Computed values

cubic ScHfIrRh (F-43m) / MACE-MPA-0 (machine-learned potential) / enthalpy of formation -1.00 eV per atom
Ni3Al (Fm-3m) / rev-vdW-DF2 / DOS within ~0.2 eV of EF 0.721 states/eV per atom / mean carrier speed at the Fermi energy 3.031 10⁵ m/s
monoclinic Na₄GaI₃Cl₂ (Cm) / r²SCAN / enthalpy of formation -1.51 eV per atom
tetragonal K₄GaI₅ (I4), constrained to the Rb₄GaI₅ lattice / GGA-PBEsol (remark: without LO-TO splitting) / highest phonon wavenumber at q = 0 (without LO–TO splitting) 100 cm^-1
trigonal In₄NP₂Bi (P3m1) / TM / enthalpy of formation 0.14 eV per atom
orthorhombic CsLiCu₂Br₄ (I222) / MACE-MPA-0+D3(BJ) (machine-learned potential) / enthalpy of formation -1.13 eV per atom
orthorhombic PbCd₂Se₃ (Imm2) / MACE-MPA-0 (machine-learned potential) / enthalpy of formation -0.54 eV per atom
hexagonal ScRh₃B₂ (P6/mmm) / GGA-PBEsol / DOS within ~0.2 eV of EF 0.436 states/eV per atom / Hill shear modulus 114.2 GPa / Young's modulus E in the Hill approximation 295.8 GPa / elastic constant C11 405.0 GPa / elastic constant C12 126.8 GPa / elastic constant C13 190.4 GPa
trigonal AlAsSiSe (P3m1) / r²SCAN+D3(BJ) / effective mass of electrons 0.47 mₑ
tetragonal LaTi₂Ga₂ (I4/mmm) / PET-OMat-S (machine-learned potential) (remark: without LO-TO splitting) / highest phonon wavenumber at q = 0 (without LO–TO splitting) 223 cm^-1
PNO (Cc) / PET-OMat-S+D3(BJ) (machine-learned potential) / volume per atom 12.4 Å³/atom
orthorhombic AlB₃P₂As₂ (Cmm2) / HSE / calculated energy band gap 1.19 eV
hexagonal LaNi₃Cu₂ (P6/mmm), biaxially strained by -1.2% in the (0001) plane / r²SCAN / lattice parameter a 4.988 Å / lattice parameter c 3.959 Å / crystal density 8.604 g/cm3 / mean nearest-neighbour distance 2.520 Å / shortest Cu–X distance (X in the first shell) 2.448 Å / longest Cu bond length in the first coordination shell 2.448 Å
cubic MgLuCu₂ (Fm-3m) / GGA-PBEsol (remark: without LO-TO splitting) / highest phonon wavenumber at q = 0 (without LO–TO splitting) 245 cm^-1
tetragonal Zn₃S₂Te (I-4m2), biaxially strained by +2.4% in the (001) plane / PET-OMat-S (machine-learned potential) / volume per atom 23.6 Å³/atom
monoclinic Li₂Sc₂STe₃ (C2), constrained to the Li₂In₂STe₃ lattice / r²SCAN / static dielectric constant κ 8.1